First-principles data

| Formula | System | Theory | Remark | Result |
|---|---|---|---|---|
| solid B3N9Cl6 (SMILES N#[N+]N1[B-](Cl)(Cl)N([N+]#N)[B-](Cl)(Cl)N([N+]#N)[B-]1(Cl)Cl) | molecular crystal, space group P21/c, 4 formula units per primitive cell | PBE0-D4//rev-vdW-DF2 | the same calculation in rev-vdW-DF2 missed its lab check on differences between like compounds | E_sub (no ZPE or thermal corrections) 95.2 kJ/mol; ΔH_subl at T = 298 K 90.3 kJ/mol; dispersion component (D4) of the static energy of sublimation 104.4 kJ/mol |
| sublimation 1/2 Ga2(C5H9O2)2(C4H9)4(s) → GaC13H27O2(g) (C5H9O2 has SMILES [O-]CC1CCCO1, C4H9 has SMILES [CH2-]C(C)C) | molecular crystal, space group P-1, 1 formula unit per primitive cell, hypothetical packing copied from the Al analogue | r²SCAN+rVV10//rev-vdW-DF2 | the same calculation in rev-vdW-DF2 missed its lab check on differences between like compounds | E_sub (no ZPE or thermal corrections) 160.6 kJ/mol; ΔH_subl at T = 298 K 156.3 kJ/mol |
| the sublimation Zr2(C12H22N2Si2)2(NMe2)4(s) → Zr2(C12H22N2Si2)2(NMe2)4(g) | molecular crystal, space group C2/c, 2 formula units per primitive cell | rev-vdW-DF2 | this method missed its lab check on differences between like compounds; this functional's sublimation energies depend on the pseudopotentials | E_sub (no ZPE or thermal corrections) 202.9 kJ/mol; Δ_subH at 298 K (approximated by static Δ_subE − 2RT) 198.0 kJ/mol; intermolecular cohesive energy (molecules fixed in their crystal conformation) 211.6 kJ/mol; energy change on relaxing an isolated molecule from its crystal geometry -8.6 kJ/mol |
| solid V(NMe2)4 | molecular crystal, space group P-1, 4 formula units per primitive cell | rev-vdW-DF2 | this method missed its lab check on differences between like compounds; this functional's sublimation energies depend on the pseudopotentials | E_sub (no ZPE or thermal corrections) 87.3 kJ/mol; ΔH_subl at T = 298 K 83.1 kJ/mol; energy change on relaxing an isolated molecule from its crystal geometry -2.4 kJ/mol |
| solid Cr(C12H20N)2 (C12H20N has SMILES CC(C)(C)c1ccc(C(C)(C)C)[n-]1) | molecular crystal, space group P-421c, 4 formula units per primitive cell | rev-vdW-DF2 | this method missed its lab check on differences between like compounds; this functional's sublimation energies depend on the pseudopotentials | E_sub (no ZPE or thermal corrections) 133.0 kJ/mol; Δ_subH at 298 K (approximated by static Δ_subE − 2RT) 128.1 kJ/mol; intermolecular cohesive energy (molecules fixed in their crystal conformation) 135.7 kJ/mol; energy change on relaxing an isolated molecule from its crystal geometry -2.7 kJ/mol |
| the sublimation 1/2 In2(dmae)2(Me)4(s) → InC6H16NO(g) | molecular crystal, space group Pna21 | PBE0-D4//rev-vdW-DF2 | the same calculation in rev-vdW-DF2 missed its lab check on differences between like compounds | E_sub (no ZPE or thermal corrections) 128.2 kJ/mol; ΔH_subl at T = 298 K 122.9 kJ/mol |
| solid Tb(diglyme)(hfac)3 | molecular crystal, space group Pna21, 4 formula units per primitive cell | r²SCAN+rVV10//rev-vdW-DF2 | the same calculation in rev-vdW-DF2 missed its lab check on differences between like compounds | E_sub (no ZPE or thermal corrections) 174.5 kJ/mol; Δ_subH at 298 K (approximated by static Δ_subE − 2RT) 169.5 kJ/mol |
| solid Fe(C12H20P)2 (C12H20P has SMILES CCc1[p-]c(CC)c(CC)c1CC) | molecular crystal, space group C2/c, 4 formula units per primitive cell | r²SCAN+rVV10//rev-vdW-DF2 | the same calculation in rev-vdW-DF2 missed its lab check on differences between like compounds | E_sub (no ZPE or thermal corrections) 155.3 kJ/mol; Δ_subH at 298 K (approximated by static Δ_subE − 2RT) 150.3 kJ/mol |
| solid Gd(hmds)(C10H9)2 (C10H9 has SMILES Cc1cc2cccc[c-]2c1) | molecular crystal, space group P21/c, 4 formula units per primitive cell | PBE0-D4//rev-vdW-DF2 | the same calculation in rev-vdW-DF2 missed its lab check on differences between like compounds | E_sub (no ZPE or thermal corrections) 129.5 kJ/mol; Δ_subH at 298 K (approximated by static Δ_subE − 2RT) 124.6 kJ/mol; dispersion component (D4) of the static energy of sublimation 154.4 kJ/mol |
| solid Sm(C2H12B2N)3(thf) (C2H12B2N has SMILES [BH3-][N+]([BH3-])(C)C) | molecular crystal, space group Pca21, 8 formula units per primitive cell | r²SCAN-D4//rev-vdW-DF2 | the same calculation in rev-vdW-DF2 missed its lab check on differences between like compounds | E_sub (no ZPE or thermal corrections) 116.0 kJ/mol; Δ_subH at 298 K (approximated by static Δ_subE − 2RT) 111.0 kJ/mol; dispersion component (D4) of the static energy of sublimation 79.0 kJ/mol |
| solid Y(C10H10F7O2)3(bipy) (C10H10F7O2 has SMILES CC(C)(C)C(=O)C=C([O-])C(F)(F)C(F)(F)C(F)(F)F) | molecular crystal, space group P21/c, 4 formula units per primitive cell, hypothetical packing copied from the Dy analogue | r²SCAN+rVV10//rev-vdW-DF2 | the same calculation in rev-vdW-DF2 missed its lab check on differences between like compounds | E_sub (no ZPE or thermal corrections) 219.1 kJ/mol; Δ_subH at 298 K (approximated by static Δ_subE − 2RT) 214.2 kJ/mol |
| solid Ti(OCH2tBu)2(C6H6NO)2 (C6H6NO has SMILES [O-]Cc1ccccn1) | molecular crystal, space group Cc, 2 formula units per primitive cell | rev-vdW-DF2 | this method missed its lab check on differences between like compounds; this functional's sublimation energies depend on the pseudopotentials | E_sub (no ZPE or thermal corrections) 177.0 kJ/mol; Δ_subH at 298 K (approximated by static Δ_subE − 2RT) 172.1 kJ/mol; intermolecular cohesive energy (molecules fixed in their crystal conformation) 184.1 kJ/mol; energy change on relaxing an isolated molecule from its crystal geometry -7.0 kJ/mol |